DFT results

HfTaS2Se2 (space group P3m1), neutral Se vacancy (next to 3 Hf), 24-atom cell, from the pure elements | HSE06+D3(BJ) (remark: doubtful: it includes the strain energy of another functional's geometry) | defect formation enthalpy ΔHf: 4.10 eV
monoclinic Al5 As5 In1 Sb1 (space group Cm, #8), neutral missing Al atom (site 4 of 5), pure-element reservoirs, 36-atom supercell | LDA (remark: doubtful: it includes the strain energy of another functional's geometry) | defect formation enthalpy ΔHf: 3.16 eV
triclinic Pd4 Sb4 Zr3 (space group P1, #1), neutral missing Zr atom (11-fold site), pure-element reservoirs, 33-atom supercell | MACE-MPA-0 (machine-learned potential) | defect formation enthalpy ΔHf: 2.31 eV
trigonal Mo3 Nb1 Se6 Te2 (space group P3m1, #156), neutral missing Te atom (site 2 of 2), pure-element reservoirs, 36-atom supercell | OFR2 (remark: doubtful: it includes the strain energy of another functional's geometry) | defect formation enthalpy ΔHf: 2.41 eV